Simulation summary

We ran transition-state theory on HSE06-D3(BJ)//r2SCAN+rVV10 on RuO4 adsorbed on a full inhibitor layer of benzotriazole (bound by benzotriazole + OH* → C6H4N3* + H2O; 2.1 per nm²) on amorphous SiO₂ with 4.1 OH/nm² (1.45 nm² cell, gas at 10 Pa) (remark: not checked against measurements; one patch of a glass that a learned potential made; the slab has a lower form; with estimated vibrations) and found that its lg θeq for molecular adsorption at 250 °C, with no reactions considered is -5.6.
When an O atom (bonded to 3 Hf at 2.04 to 2.15 Å; 1.3 Å into the amorphous Hf0.5Zr0.5O2 from the SiO2/Hf0.5Zr0.5O2 interface nearest the channel's lower face) in a stack of Hf₀.₅Zr₀.₅O₂ on Si(001) with an interfacial SiO₂ layer is calculated with HSE06 ΔSCF (remark: atoms' shifts narrowly missed their lab check; one small model of the interface; includes this model's interface dipole), the O 1s binding energy shift with respect to the average peak position within the amorphous SiO₂ on the upper surface of the channel is -1.32 eV.
When O interstitial in amorphous In-Ga-O (In:Ga = 2:1) (mean over sites) is calculated with HSE06 (remark: a learned potential made the glass; not checked against measurements, and a related check on crystals missed; the RPA puts such levels lower in energy), the (−2/0) defect level below the bottom of the conduction band is 0.77 eV.
When the reaction Ru(tmm)(CO)3(g) + 3 O2(g) → Ru(s) + 2 CO2(g) + 5 CO(g) + 3 H2(g) (tmm: trimethylenemethane) is calculated with r2SCAN+rVV10//rev-vdW-DF2 (remark: this method missed its lab check, putting depositions too far uphill), the ΔE_elec of reaction is -6.44 eV, the Gibbs free energy of reaction at 200 °C and 1 bar partial pressure of each gas is -11.07 eV, the Gibbs free energy of reaction at 300 °C and 1 bar partial pressure of each gas is -11.88 eV and the Gibbs free energy of reaction at 400 °C and 1 bar partial pressure of each gas is -12.70 eV.
We ran optB88-vdW//r2SCAN+rVV10 on the reaction [C2H3O2]* + Hf(OtBu)4 → OtBu* + [C2H3O2]Hf(OtBu)3* (Hf(OtBu)4 = tetrakis(tert-butoxo)hafnium) at a full inhibitor layer of acetic acid (bound by AcOH + OH* → C2H3O2* + H2O; 6.7 per nm²), less one molecule per cell, on amorphous HfO₂ with 6.7 OH/nm² (1.19 nm² cell) (remark: not checked against measurements; one patch of a glass that a learned potential made; other bonds change too) and found that its reaction energy from the separated reactants to the adsorbed products is -1.05 eV.
When the gas-phase reaction SnH2(NMe3) → SnH2 + NMe3 is calculated with a collision-limit estimate on r2SCAN-D4//PBE0-D3(BJ) (remark: not checked against measurements), the log₁₀ of the upper-bound high-pressure-limit rate coefficient in s⁻¹ at 200 °C is 5.5, the log₁₀ of the upper-bound high-pressure-limit rate coefficient in s⁻¹ at 300 °C is 7.5 and the log₁₀ of the upper-bound high-pressure-limit rate coefficient in s⁻¹ at 400 °C is 8.9.
We ran ωB97M-V//r2SCAN+rVV10 on the H₂/amorphous InGaZnO₄ adsorption system with a bare substrate (coverage 0.86 per nm², intact) (remark: not checked against measurements; one small patch, and a learned potential made the glass) and found that its adsorption energy, negative when adsorption is favourable is -0.21 eV.
When In_Ge at the (111) CTB in germanium (Fd3̄m) (charge -1) is calculated with r2SCAN (VASP) (remark: not checked against measurements), the E_seg at the site nearest the fault plane, negative for binding is -0.025 eV.
When an In atom (neighbours O at 2.12, 2.13, 2.16, 2.18, 2.23 and 2.39 Å; nearest metal In at 3.08 Å; 4.46 Å from the defect) at an O vacancy (charge +1; the missing O was bonded to 3 In and 1 Zn; nearest metals In at 1.9 Å, In at 2.1 Å, In at 2.7 Å, Zn at 2.7 Å and In at 3.6 Å) in amorphous In-Ga-Zn-O (In:Ga:Zn = 5:1:3) is calculated with LAK on r2SCAN geometries (remark: not checked against measurements; a learned potential made the glass; it may ionize in a larger cell; the isotropic part lacks core polarization; this form is never the stable one in HSE06), the a_iso(¹¹⁵In) is 37.8 MHz, the ¹¹⁵In hyperfine coupling tensor principal component (smallest in magnitude) is 36.1 MHz, the ¹¹⁵In hyperfine coupling tensor principal component (intermediate in magnitude) is 36.6 MHz and the largest-magnitude principal value of the ¹¹⁵In hyperfine tensor is 40.9 MHz.
We ran ωB97X-D3(BJ) on the transition state of the gas-phase protolysis MoOCl4 + HN(CH3)2 → MoO(N(CH3)2)Cl3 + HCl (singlet path) and found that its imaginary frequency ν‡ (absolute value) is 912 cm^-1 and its Hirshfeld partial charge summed over the first reactant's atoms is -0.11 e.
When Cl on O's site next to F on O's site in α-Al2O3 (R-3c) (charge 0, atom: F with 2 Al at 1.75 to 1.88 Å and 2 O at 2.28 Å, part of the defect) is calculated with r2SCAN ΔSCF (remark: such values missed their lab check, which had only other elements), the ΔEB(F 1s) relative to F_O (q = +1) is -2.80 eV, the initial-state component of the F 1s XPS chemical shift, referenced to fluorine substituting for oxygen in the +1 charge state is -2.70 eV and the final-state relaxation contribution to the F 1s BE shift (reference: F on the O sublattice at charge +1) is -0.10 eV.
We ran detailed balance with unit sticking on RPBE//rev-vdW-DF2 on NO on Rh(111) (remark: the same calculation in rev-vdW-DF2 missed its lab check on binding energies) and found that its log10 of the desorption rate constant in s⁻¹ at 200 °C is -4.0, its log10 of the desorption rate constant in s⁻¹ at 300 °C is -0.4 and its log10 of the desorption rate constant in s⁻¹ at 400 °C is 2.1.
When rutile TiO2 with 1 Si for Ti in 16 formula units (stress-free, space group Fmm2, the ideal rutile cell's axes a ≤ b, single domain at 0 K and fixed strain) is calculated with GGA-PBEsol (remark: the same calculation in r2SCAN+rVV10 missed its lab check; a very soft mode makes the permittivity uncertain along one axis; functionals disagree on whether it's polar; the cell is polar, so this may be a frozen ferroelectric's response; undoped rutile TiO2 comes out much too soft), the minimum eigenvalue of the total (electronic + ionic) dielectric tensor is 167, the median eigenvalue of the static permittivity tensor εs is 181 and the largest principal zero-frequency dielectric constant is 540.
We ran RPBE//rev-vdW-DF2 on the loss of one H atom from adsorbed CCHCHCO to the Mo(110) surface, leaving CCCHCO* and H* (remark: not checked against measurements) and found that its energy of reaction with all species adsorbed separately is 0.10 eV.
When substitutional Al at the Co site 3.8 Å below the Si-terminated CoSi₂(111) surface is calculated with r2SCAN+rVV10 on rescaled rev-vdW-DF2 geometries (remark: the same calculation in rev-vdW-DF2 missed its lab check on pure metals; the thin clean slab is slightly more stable with its upper planes slid), the Al-on-Co substitutional formation energy E_form with chemical potentials from the elemental solids (Co ferromagnetic) is 2.34 eV.
When the GeBrI + I⁺ + 2e⁻ channel in the electron ionization of gas-phase GeBrI₂ is calculated with CCSD(T)//ωB97X-D3(BJ) (remark: not checked against measurements), the 0 K thermochemical threshold energy is 11.16 eV.
We ran r2SCAN on HSE06 geometries on the point defect V_N in gallium mononitride (charge +2, spin 1/2, about C3v symmetry, nucleus: Ga with 4 N at 1.93 to 2.00 Å, 5.3 Å from the atom with the most spin, mean of 3 alike) (remark: this charge is never the stable one; rough, as it's sensitive to the k-mesh; the isotropic part lacks core polarization; in a test radical the isotropic part was over 25% off the all-electron value) and found that its Fermi contact term for ⁶⁹Ga is 20.6 MHz and its anisotropic part (A∥ − a_iso)/2 of the ⁶⁹Ga hyperfine interaction is 1.33 MHz.
When the etch step (*Si)3Si• + CHF3(g) → (*Si)3SiF + CHF2(g) (the dangling bond taking F from CHF3) on Si(111) with a monolayer of H (one on each outermost Si atom) (1.15 nm² cell) is calculated with r2SCAN+rVV10 (remark: its k-points omit Γ, so the gap may be too wide), the slab HOMO energy vs. vacuum before the reaction step is -5.06 eV, the E_LUMO − E_vac of the slab before reaction is -3.95 eV and the vacuum-aligned highest occupied level of the product slab, free of gaseous products is -5.25 eV.
We ran r2SCAN+rVV10 on a C atom (bonded to 3 H and Si; one of 3 alike) of intact adsorbed SiHMe3 on bare (110) face of NiAl (coverage 1.08 per nm²) and found that its C–H bond length is 1.09 Å, its C–Si bond length is 1.86 Å and its height along the surface normal, measured from the adsorbate-free slab's topmost heavy atom is 3.7 Å.
When an H atom (neighbours Zn at 1.76 Å (which has 2 O), In at 1.98 Å (5 O); nearest O at 2.57 and 2.75 Å) at an O vacancy holding one H (charge -1; as H on metal; the missing O was bonded to 2 In and 2 Zn; nearest metals Zn at 1.5 Å, In at 2.1 Å, In at 2.2 Å, Zn at 2.4 Å and In at 3.4 Å) in amorphous In-Ga-Zn-O (In:Ga:Zn = 2:1:1) is calculated with HSE06 on r2SCAN geometries (remark: such values missed their lab check, which had only other elements; a learned potential made the glass; it may ionize in a larger cell; metals trap two of the electrons, and in HSE06 such forms are almost never as stable as charge +1), the electric quadrupole coupling constant C_Q of the ²H nucleus is -0.032 MHz and the EFG tensor asymmetry is 0.86.
When a Cl atom (in BCl2; bonded to B, and to Ni of the surface) of reacted BCl3 (split into BCl2 (on Ni and Si) and Cl (on Si)) on bare NiSi(010), in the setting Pnma, whose b is the shortest axis (coverage 0.89 per nm²) is calculated with PBEsol ΔSCF on r2SCAN+rVV10 geometries (remark: not checked against measurements; the thin slab distorts; the surface is metastable, as it has a lower form; other products may be lower), the Cl 2p3/2 core-electron binding energy shift (ΔCEBE) relative to Cl bound to B in an isolated BCl₃ molecule once the adsorbate-free substrate's work function is added is -3.42 eV.
We ran r2SCAN+rVV10 on a single F atom adsorbed on a free-standing β-arsenene monolayer and found that its charge state with the lowest formation energy at midgap EF is 0.00 e.
When the reaction [C5H7O2]* + MoO2Cl2 → Cl* + [C5H7O2]MoO2Cl at a full inhibitor layer of acetylacetone (enol) (bound by Hacac + NH2* → C5H7O2* + NH3; 3.4 per nm²), less one molecule per cell, on a-Si₃N₄ with an areal density of 4.3 per nm² for NH₂ and 4.3 per nm² for NH (1.16 nm² cell) is calculated with ωB97M-V//r2SCAN+rVV10 (remark: not checked against measurements; its edge-sharing tetrahedra may be unusually reactive; one patch of a glass that a learned potential made; the slab has a lower form), the ETS relative to the separated reactants is 1.68 eV, the Ea from the adsorbed state is 2.71 eV, the reaction energy from the separated reactants to the adsorbed products is -0.04 eV and the ΔEr for non-interacting reactants going to non-interacting products is 0.15 eV.
We ran HSE06 on r2SCAN+rVV10 geometries on Sr in place of Hf at the 180° domain wall on (010) in polar orthorhombic (Pca21) Hf0.5Zr0.5O2 (with the tetragonal pattern kept and the polar layers in register, cations ordered in planes that alternate along c, charge -2, defect at (0, 0, 0) of the non-polar parent's cell, one defect per 53 Å² of wall, wall moving with oxygen staying in its cation tetrahedron) (remark: not checked against measurements; the wall slides freely from some places; uncorrected for its images' field, which can attract the wall) and found that its maximum cumulative energy rise as the domain wall passes the defect, easier direction is 0.340 eV and its overall energy barrier for the domain wall to pass the defect, harder direction is 0.343 eV.
We ran HISS on a single N-for-O substitution in amorphous-phase In₂O₃ (Fermi level at the conduction band minimum, against ½N2 and ½O2) (remark: a learned potential made the glass; not checked against measurements, and a related check on crystals missed; a single hole may be bound too weakly) and found that its standard deviation of the formation energy over sites, charge state 0 is 0.33 eV.
We ran scalar-relativistic r2SCAN on a neutral Te atom interacting with a second neutral Te atom in vacuum (lowest electronic state found) and found that its highest occupied molecular orbital energy at a separation of 0.35 Å is -1.97 eV, its highest occupied molecular orbital energy at a separation of 0.4 Å is -2.01 eV, its highest occupied molecular orbital energy at a separation of 0.45 Å is -5.07 eV, its highest occupied molecular orbital energy at a separation of 0.5 Å is -6.14 eV, its highest occupied molecular orbital energy at a separation of 0.6 Å is -4.75 eV and its highest occupied molecular orbital energy at a separation of 0.7 Å is -4.28 eV.
We ran ωB97M-V/C-PCM//B3LYP-D4 on the wet-etch reaction in which aqueous HF₂⁻ breaks the Ge-Ge bond of germanium modeled as a Ge(GeH₃)₃-GeH₃ cluster (3 further explicit waters, etchant at 1 mol/L, direct path with no adduct) (remark: this method missed its lab check; no saddle was found, so a constrained structure stands in for it) and found that its Gibbs free energy of the first transition state (Ge-F bond formation and Ge-Ge bond cleavage) relative to the separated reactants at 25 °C is 182.8 kJ mol⁻¹.
When the dissociative attachment process e + WF₃Cl₂ → Cl⁻ + WF₃Cl in the gas phase is calculated with ωB97M-V//ωB97X-D3(BJ) (remark: not checked against measurements; a ground state's spin is unsure), the 0 K thermochemical threshold energy is -0.28 eV.
We ran r2SCAN molecular dynamics on the recoil ejection of MoO from the surface of monolayer of MoS2, then modified (S replaced by O: 2.9 per nm²) (kick along the outward normal to the group MoO as a whole with ligands that it shared with its neighbours, which has 4 Mo-S, 1 Mo-O and 2 O-Mo bonds to the surface and whose Mo lies 1.66 Å below the highest atom, 1.40 nm² cell at 0 K, one trajectory after a recoil of 19.29 eV) and found that its magnetisation integrated within the MoO group's atomic spheres at t = 95.3 fs is 1.63 μB, its magnetisation integrated within the MoO group's atomic spheres at t = 118.99 fs is 1.28 μB, its magnetisation integrated within the MoO group's atomic spheres at t = 144.76 fs is 1.36 μB, its magnetisation integrated within the MoO group's atomic spheres at t = 183.36 fs is 1.20 μB and its magnetisation integrated within the MoO group's atomic spheres at t = 220.67 fs is 1.35 μB.
When the gas-phase reaction Nb(vinyl)F4 → NbF4 + vinyl is calculated with r2SCAN-D4//PBE0-D3(BJ) (remark: not checked against measurements), the reaction enthalpy for bond cleavage at 298 K is 264.7 kJ mol⁻¹.
When the V_Ni–O complex in trinickel silicide (Pm3̄m) (O next to 1 Si and 2 Ni) is calculated with RPBE on rescaled r2SCAN geometries (remark: not checked against measurements), the binding energy Eb between the vacancy and the O interstitial (zero-point vibrations omitted, positive if binding is favourable) is 1.39 eV and the O–vacancy binding energy (relative to interstitial O, positive for attraction, with r2SCAN ZPE correction) is 1.42 eV.
We ran RPBE ΔSCF on r2SCAN+rVV10 geometries on an O atom (in C5O5W; bonded to C; one of 5 alike) of reacted W(CO)6 (split into C5O5W (on Cu) and CO (on Cu)) on bare (111)-oriented copper surface (coverage 1.14 per nm²) (remark: its lab check passed, but had no case like this; other products may be lower; a charge-transfer final state, so the main line may lie higher) and found that its O 1s binding energy (referenced to the Fermi level, calibrated to one measured line) is 532.38 eV.